| Crystal | System | Method | Remark | Result |
|---|---|---|---|---|
| Mn_5 cluster adsorbed on Ta(110) | lowest flat-lying form | r2SCAN+rVV10 | its magnetic state differs between methods | minimum Mn-Mn interatomic distance in the cluster 2.88 angstrom; minimum distance to surface Ta atoms 2.61 angstrom; net atomic charge summed over the cluster, Bader method -0.31 e; cluster-projected net spin moment, Hirshfeld scheme 20.7 Bohr magnetons; adhesion energy of the cluster to the support, without cluster relaxation energy (positive = attractive) 13.87 eV |
| Mn_5 cluster adsorbed on Al(111) | lowest flat-lying form | r2SCAN+rVV10 | - | minimum Mn-Mn interatomic distance in the cluster 2.61 angstrom; minimum distance to surface Al atoms 2.53 angstrom; cluster-projected net spin moment, Hirshfeld scheme 12.9 Bohr magnetons; adhesion energy of the cluster to the support, without cluster relaxation energy (positive = attractive) 8.68 eV |
| Mn_6 on O-terminated TiN(111), O filling every site of the next N layer | lowest heaped or upright form | r2SCAN+rVV10 | an idealized termination | minimum Mn-Mn interatomic distance in the cluster 2.60 angstrom; minimum distance to surface O atoms 1.97 angstrom; net atomic charge summed over the cluster, Bader method 4.27 e; cluster-projected net spin moment, Hirshfeld scheme 0.3 Bohr magnetons; adhesion energy of the cluster to the support, without cluster relaxation energy (positive = attractive) 9.78 eV |